Calculated properties

With r2SCAN meta-GGA, we obtain for Ag2 B1 Mg2 Pt4 [I4/mmm, #139] a theoretical density of 12.77 g/cm³, an average nearest-neighbor distance of 2.272 Å, a length of lattice vector a of 5.718 Å, a cell length c of 8.397 Å and an average distance from the Ag site to the atoms in its nearest-neighbour shell of 2.233 Å.

Calculations on MgScIrSi [F-43m] with r2SCAN meta-GGA yield a theoretical density of 7.831 g/cm³, an average nearest-neighbor distance of 2.712 Å, a length of lattice vector a of 6.262 Å and a ⟨d⟩ from the Si site to its 8 NNs of 2.712 Å.

With r2SCAN meta-GGA, we obtain for PdAu2In [Fm-3m] a theoretical density of 14.54 g/cm³, an average nearest-neighbor distance of 2.837 Å, a length of lattice vector a of 6.551 Å and a minimum distance from Au to any other atom of 2.837 Å.

With HSE06 hybrid DFT, we obtain for B2 P1 Sb1 [Pmc2$_{1}$, #26] a theoretical density of 5.017 g/cm³, an average nearest-neighbor distance of 2.034 Å, a length of lattice vector a of 3.414 Å, a cell parameter along the b axis of 5.960 Å, a cell length c of 5.672 Å and a ⟨d⟩ from the B site to its 4 NNs of 2.114 Å.

Calculations on ordered Ge$_{0.4}$Si$_{0.6}$ [R-3m, #166] with r2SCAN meta-GGA yield a theoretical density of 3.615 g/cm³, an average nearest-neighbor distance of 2.378 Å, a length of lattice vector a of 3.908 Å, a cell length c of 47.83 Å and a ⟨d⟩ from the Ge site to its 4 NNs of 2.404 Å.

Calculations on rocksalt AgBr [Fm-3m, #225] with r2SCAN meta-GGA yield a theoretical density of 6.443 g/cm³, an average nearest-neighbor distance of 2.892 Å, a length of lattice vector a of 5.785 Å and a ⟨d⟩ from the Ag site to its 6 NNs of 2.892 Å. Experiment gives AgBr (Fm-3m) a density of 6.44 g/cm³ (cubic) and a = 5.77 Å (fcc).

With r2SCAN meta-GGA, we obtain for InGa2B2Sb5 [R3m] a theoretical density of 5.736 g/cm³, an average nearest-neighbor distance of 2.457 Å, a length of lattice vector a of 4.140 Å, a cell length c of 51.78 Å and an average distance from the Sb site to the atoms in its nearest-neighbour shell of 2.500 Å.

With r2SCAN meta-GGA, we obtain for Mg1 O8 P4 [P-1, #2] a theoretical density of 2.666 g/cm³, an average nearest-neighbor distance of 1.654 Å, a length of lattice vector a of 5.717 Å, a cell parameter along the b axis of 5.844 Å and a ⟨d⟩ from the P site to its 6 NNs of 2.188 Å.

With r2SCAN meta-GGA, we obtain for Au1 Cu5 Sn2 [I4/mmm, #139] a theoretical density of 10.43 g/cm³, an average nearest-neighbor distance of 2.744 Å, a length of lattice vector a of 5.631 Å, a cell length c of 7.552 Å and a ⟨d⟩ from the Sn site to its 12 NNs of 2.768 Å.

Calculations on Ca3 F2 Si1 [Cmcm, #63] with r2SCAN meta-GGA yield a theoretical density of 2.413 g/cm³, an average nearest-neighbor distance of 2.428 Å, a length of lattice vector a of 8.743 Å, a cell parameter along the b axis of 11.68 Å, a cell length c of 5.024 Å and a ⟨d⟩ from the Si site to its 8 NNs of 3.251 Å.

Calculations on ordered Zr$_{2}$In$_{0.5}$Ga$_{0.5}$ [C2/m, #12] with r2SCAN meta-GGA yield a theoretical density of 7.093 g/cm³, an average nearest-neighbor distance of 2.982 Å, a length of lattice vector a of 10.60 Å, a cell parameter along the b axis of 3.293 Å, a cell length c of 7.942 Å and a conventional unit cell angle β of 111.9 °.

Calculations on C2Si3 [C2/m] with r2SCAN meta-GGA yield a theoretical density of 2.958 g/cm³, an average nearest-neighbor distance of 1.801 Å, a length of lattice vector a of 16.71 Å, a cell parameter along the b axis of 3.160 Å, a cell length c of 4.790 Å and a conventional unit cell angle β of 105.9 °.